crystal & case & theory & remark & log10 of the reaction rate per free site (s⁻¹) from the gas phase at 1 Torr and 100 °C & log10 of the reaction rate per free site (s⁻¹) from the gas phase at 1 Torr and 200 °C & log10 of the reaction rate per free site (s⁻¹) from the gas phase at 1 Torr and 300 °C & log10 of the reaction rate per free site (s⁻¹) from the gas phase at 1 Torr and 400 °C & common logarithm of the rate coefficient in s⁻¹ for reaction from the adsorbed state at T = 100 °C & common logarithm of the rate coefficient in s⁻¹ for reaction from the adsorbed state at T = 200 °C \\
\hline
hydroxylated α-cristobalite SiO$_{2}$(101) (single silanols, 4.9 OH/nm²) & reaction O-SiH3* + Me2NNH2 → O-SiH2(NHNMe2)* + H2 (co-reactant's ligand exchange; following O-H* + SiH3(NiPr2) → O-SiH3* + HNiPr2; the grafted Si is bonded to one O of the surface), 1.63 nm² cell & transition-state theory on r2SCAN+rVV10 & this method missed its lab check on barriers & -6.9 & -5.7 & -4.8 & -4.2 & -6.4 & -2.7 \\